Calculations on Mg substituting for In (site 3 of 5) in Ca3In12Sn [P4/mmm] (1 in 24) with r2SCAN+rVV10 yield a DOS within ~0.4 eV of E_F of 0.441 states/eV per atom.

With DFT-PBEsol, we obtain for the (001) surface of NbPt8 [I4/mmm] (5.9 Å film) a surface energy γ of 2.49 J m-2.

With DFT (r2SCAN), we obtain for a neutral palladium-on-platinum antisite in MgPt2Pd8 [P-1] (33-atom cell) a mean outward relaxation of the nearest neighbours around the defect of 0.002 Å and a maximum atomic displacement in the host lattice of 0.009 Å.

Calculations on the (110) Ru5Pt4 surface [I4/mmm] (11.5 Å film) with optB88-vdW (remark: doubtful: it includes the strain energy of another functional's geometry) yield a surface energy γ of 2.45 J m-2.

With vdW-DF2, we obtain for sodium replacing barium (site 2 of 2) in 9R-BaRuO3 (1 in 6) (remark: doubtful: it includes the strain energy of another functional's geometry) a substitution energy E_sub of 3.47 eV.

Calculations on a neutral missing vanadium atom in VCo2Pt [P4/mmm] (32-atom cell) with PBEsol+DMFT yield a largest paramagnetic-state d-shell local moment at long times of 0.435 μB and a largest instantaneous d-electron local moment of 1.909 μB.

Calculations on Cd substituting for Sb (next to 2 Se and 4 Te) in Ge2Sb2SeTe4 [Cm] (1 in 8) with DFT (r2SCAN) yield a lattice parameter a of 13.44 Å, a unit cell dimension b of 5.975 Å, a c of 9.430 Å, a mean distance between the dopant and its 6 nearest neighbours of 3.062 Å and a relative change in volume per atom of -0.125 %.

With hybrid DFT (HSE06), we obtain for Nb substituting for Ru in Sr3CoRuO6 [R-3c] (1 in 4) (remark: doubtful) a calculated maximum bandgap in the neighbourhood of the Fermi energy of 0.635 eV and a calculated E_LUMO − E_HOMO of 0.385 eV.

Calculations on a neutral yttrium self-interstitial in LaYPS [R3m] (52-atom cell) with DFT (r2SCAN) yield a DOS within ~0.4 eV of E_F of 0.383 states/eV per atom.

With DFT (r2SCAN), we obtain for a (001) surface slab of Ni4Au2Sn7 (about 8 Å thick (on the ordered crystal's own axes)) a DOS within ~0.2 eV of E_F of 0.582 states/eV per atom.

Calculations on calcium replacing tantalum in hexagonal TaB2 (1 in 24) with DFT (r2SCAN) yield a lattice parameter a of 3.092 Å, a c of 3.323 Å, a mean distance between the dopant and its 12 nearest neighbours of 2.461 Å and a relative change in volume per atom of 0.656 %.

Calculations on a neutral gallium self-interstitial in Sr2IrCu3Ga4 [P-4m2] (30-atom cell, from the pure elements) with hybrid DFT (HSE06) (remark: doubtful: it includes the strain energy of another functional's geometry) yield a defect formation energy of 1.32 eV.

With DFT (LDA), we obtain for Mo substituting for Ir in Ca4IrO6 [R-3c] (1 in 4) a M_tot per cell of 0.998 μB and a largest atomic spin magnetic moment of 0.324 μB.

Calculations on the (100) YScAg4 surface [Cmmm] (5.1 Å film) with HISS yield a vacuum work function of 3.47 eV.

Calculations on neutral hydrogen at an interstitial site in MgLaRu [P31m] (27-atom cell) with DFT (r2SCAN) yield a DOS within ~0.4 eV of E_F of 0.505 states/eV per atom.

Calculations on Co4Ni [Immm] with SevenNet-0 (machine-learned potential) (remark: without LO-TO splitting) yield a highest optical phonon frequency at Γ of 247 cm^-1.

Calculations on the (100) Fe5Ir surface [Cmmm] (8.1 Å film) with hybrid DFT (HSE06) yield a calculated band gap of 0.00 eV.

With DFT (r2SCAN), we obtain for a neutral bromine self-interstitial in Cs2NaAsBr6 [Fm-3m] (30-atom cell) a M_tot per cell of 1 μB and a largest atomic spin magnetic moment of 0.455 μB.

Calculations on the (11-20) Ta2Nb2C3 surface [R-3m] (7.8 Å film) with HISS yield a vacuum work function of 3.67 eV.

With DFT (r2SCAN), we obtain for Nb3Se2 [I4/mmm] (remark: doubtful: it includes the strain energy of another functional's geometry) a formation energy of -0.71 eV per atom.

With DFT (r2SCAN), we obtain for AgBS2 [P21] a volume of 19.2 A^3/atom.

With MACE-MPA-0 (machine-learned potential), we obtain for a neutral Al vacancy in BaZnAlSi2 [I-4m2] (25-atom cell, from the pure elements) (remark: doubtful: it relaxed to a cell whose proportions differ from the given one's by over 8%) a defect formation energy of 0.62 eV.

With HISS, we obtain for an isolated sheet of PdSeO3 [C2/m] (1 layer) an ionisation energy of 6.71 eV.

Calculations on rhenium replacing molybdenum in TaWMo2Co12 [P-6m2] (1 in 6) with DFT (r2SCAN) yield a substitution energy E_sub of 0.09 eV.

Calculations on iron replacing gallium in Ni2GaO4 [I41/amd] (1 in 4) with hybrid DFT (HSE06) (remark: doubtful: it includes the strain energy of another functional's geometry) yield a substitution energy E_sub of 0.90 eV.

With r2SCAN+SOC, we obtain for LaAgCu [C2/m] a calculated band gap of 0.00 eV.

With DFT-PBEsol, we obtain for palladium on a lattice site in hcp Ni (1 in 36) a substitution energy E_sub of 0.31 eV.

Calculations on Sr3Zn3Ga [P-1] with hybrid DFT (HSE06) yield a DOS within ~0.4 eV of E_F of 0.552 states/eV per atom.

Calculations on BaCaPdO3 [C2/c] with DFT (r2SCAN) yield a volume of 15.5 A^3/atom.

With hybrid DFT (HSE06), we obtain for Hf3ZrO8 [Pm] a median energy of optical excitations of 10.04 eV.

With vdW-DF-C09, we obtain for the (110) surface of WPtNi [I4mm] (7.7 Å film) (remark: doubtful: it includes the strain energy of another functional's geometry) a surface energy γ of 3.31 J m-2.

Calculations on a neutral missing zirconium atom in C15 ZrCo2 (24-atom cell, Co-rich) with DFT-PBEsol yield a defect formation energy of 0.94 eV.